First-principles data

## Cu5Ge (R32, no. 155), -0.75% uniaxial strain along [11-20]
HSE results
calculated VBM–CBM gap: 0.00 eV

## Li2Ta2Se3S (P3m1, no. 156)
TASK results
calculated VBM–CBM gap: 1.07 eV

## FeN3O3Br (P63mc, no. 186), at 2 GPa
MGGAC results
calculated VBM–CBM gap: 1.70 eV

## Mn2Fe3Ni2 (I4mm), -2% biaxial strain in the (110) plane
r²SCAN results
remark: doubtful
calculated VBM–CBM gap: 0.00 eV

## C12H4Cl4S4 (P21/c, no. 14), at 2 GPa
r2SCAN+D3(BJ)-ATM results
calculated VBM–CBM gap: 2.38 eV

## BaIrO2 (Cmcm, no. 63), +1% biaxial strain in the (010) plane
rVV10+SOC results
calculated VBM–CBM gap: 0.00 eV

## TiZrPtS6 (P3m1)
r2SCAN+D3(BJ) results
calculated VBM–CBM gap: 0.30 eV

## BaCa3Rh6Cu2 (R3m, no. 160), -3.6% uniaxial strain along [0001]
HSE12s results
calculated VBM–CBM gap: 0.00 eV

## cubic CaSiO3 perovskite (Pm-3m), -4.5% uniaxial strain along [001], other dimensions held
rMGGAC results
calculated VBM–CBM gap: 6.01 eV

## Pb4SnSe2Te3 (R-3m, no. 166), +2.25% biaxial strain in the (0001) plane, other dimensions held
HSE results
calculated VBM–CBM gap: 0.72 eV

## Co2NiIr2Al5 (P1), P1 order
HSE results
calculated VBM–CBM gap: 0.00 eV

## Ba2ZnAl (Imm2, no. 44)
HSE12s+SOC results
calculated VBM–CBM gap: 0.00 eV

## Ta (Cccm)
HSE results
calculated VBM–CBM gap: 0.00 eV
measured: Ta (phase not stated): band gap 0 eV (a metal, no gap)

## MnO4 (P2/m, no. 10), spins alternating (010) planes
rev-vdW-DF2 results
calculated VBM–CBM gap: 0.00 eV

## ZrNbO4 (I-4m2, no. 119)
PBEsol+DMFT results
calculated VBM–CBM gap: 0.00 eV

## Th3P4-type Zr3N4
LAK results
calculated VBM–CBM gap: 1.17 eV
measured: band gap 1.6 eV (cubic Th3P4 type, direct; spectroscopy combined with theory, soft X-ray spectroscopy)

## RbCrSe2 (R-3m), spins up-down-up-down
GGA-PBEsol results
calculated VBM–CBM gap: 0.93 eV

## LaPt2Ga (P63/mmc, no. 194)
BEEF-vdW results
calculated VBM–CBM gap: 0.00 eV

## VNbSe2Te2 (P-6m2)
rev-vdW-DF2 results
calculated VBM–CBM gap: 0.00 eV

## Al4BAs3Sb2 (Cm, no. 8)
HSE results
calculated VBM–CBM gap: 1.24 eV

## VSnS2Se2 (Pm, no. 6), +4.5% biaxial strain in the (100) plane
rev-vdW-DF2 results
calculated VBM–CBM gap: 0.00 eV

## Ba3SnO4 (Amm2, no. 38)
HSE results
calculated VBM–CBM gap: 2.48 eV

## FePd4 (I4/m, no. 87), spins parallel
AM05 results
calculated VBM–CBM gap: 0.00 eV

## KSbSeTe (R3m, no. 160)
vdW-DF3-opt2 results
calculated VBM–CBM gap: 0.82 eV

## CdZn2HgSe3Te (Cc, no. 9)
GW (G0W0@r2SCAN) results
calculated VBM–CBM gap: 1.08 eV

## CoNi2Al8 (P-1, no. 2), on the lattice of CoNi2Sn8
BEEF-vdW results
calculated VBM–CBM gap: 0.00 eV

## RbNiO6I (P312, no. 149), at 6 GPa
LDA (VWN) results
calculated VBM–CBM gap: 1.32 eV

## MgHgZn2Te4 (R3m, no. 160)
GGA-PBEsol results
calculated VBM–CBM gap: 0.50 eV

## BaPbTi2O6 (Amm2), +0.8% uniaxial strain along [010]
SCAN results
calculated VBM–CBM gap: 2.61 eV

## AgI3 (R-3m, no. 166), at 6 GPa
HSE results
calculated VBM–CBM gap: 0.40 eV

## C12H4I4Se2S4 (P-1), at 4 GPa
BEEF-vdW results
calculated VBM–CBM gap: 0.00 eV

## CaPbSn2O6 (Pmm2), at 3 GPa
HSE06@PBE results
calculated VBM–CBM gap: 3.37 eV